Calculated properties

Formula	Space group	Case	Functional	Result
2H-SiC	P6₃mc	+2.4% shear strain between [11-20] and [1-100]	GFN1-xTB (tight binding)	lowest optical phonon frequency at Γ (imaginary shown as negative) 232.4 cm⁻¹
Ga₄PAs₂Sb	I4̄	-	DFT (PBEsol)	lowest optical phonon frequency at Γ (imaginary shown as negative) 70.01 cm⁻¹; mean κ_lat (T = 300 K) 20.69 W/m·K; κL perpendicular to c at 300 K 21.41 W/m·K; c-axis κ_lat at 300 K 19.25 W/m·K; average κL at 300 K (isotopically pure) 21.09 W/m·K
Fe2Rh	Fd-3m	-	DFT (r2SCAN)	lowest optical phonon frequency at Γ (imaginary shown as negative) 71.59 cm⁻¹
lonsdaleite Si	-	-2% biaxial strain in the (11-20) plane	DFT (LDA)	lowest optical phonon frequency at Γ (imaginary shown as negative) 80.55 cm⁻¹